Computed values

Compound	Symmetry	System	Theory	Work function [eV]	experimental value
Ca4PtAu	-	(001) film, about 11 Å thick (on the ordered crystal's own axes), with Cd for the outermost Ca	r2SCAN	3.00	-
Ga(010) surface	Cmcm, orthorhombic	12.0 Å thick film	LDA+SOC	4.54	Ga (Cmce): work function 4.25 eV